Calculated properties

| formula | system | method | remark | result |
|---|---|---|---|---|
| Ga<sub>2</sub>O<sub>3</sub> with an amorphous structure | O atom (bonded to 3 Ga; 3.18 Å from the defect) at interstitial H (charge -1; as H on metal; nearest metals Ga at 1.6 Å, Ga at 2.2 Å, Ga at 2.5 Å, Ga at 2.6 Å and Ga at 3.2 Å) | LAK on r2SCAN geometries | such values missed their lab check; a learned potential made the glass; usually not the lowest form at this charge; includes a lasting rearrangement of the glass | quadrupole coupling C_Q of ¹⁷O 3.87 MHz |
| amorphous In-Ga-Zn oxide (In:Ga:Zn = 3:1:2) | O atom (bonded to 1 In, 1 Ga and 1 Zn; 3.83 Å from the defect) at an O vacancy holding one H (charge -1; as H on metal; the missing O was bonded to 3 In and 1 Zn; nearest metals Zn at 1.7 Å, In at 2.1 Å, In at 2.4 Å, In at 2.5 Å and In at 3.5 Å) | DFT (r2SCAN) | such values missed their lab check; a learned potential made the glass; it may ionize in a larger cell; metals trap two of the electrons, and in HSE06 such forms are almost never as stable as charge +1; the sign means little, as η is near 1 | quadrupole coupling C_Q of ¹⁷O 4.91 MHz; field-gradient asymmetry η 0.94 |